DFT results

Task: estimate the LAK on r2SCAN geometries result for a Ga atom (bonded to 5 O; 3.77 Å from the defect) at an O vacancy holding one H (charge +1; as H on metal; the missing O was bonded to 1 In and 3 Zn; nearest metals Zn at 1.9 Å, Zn at 2.0 Å, In at 2.0 Å, Zn at 2.8 Å and Zn at 3.3 Å) in glassy InGaZnO₄ (remark: such values missed their lab check; a learned potential made the glass; includes a lasting rearrangement of the glass).
Answer: quadrupole coupling C_Q of ⁷¹Ga -3.3 MHz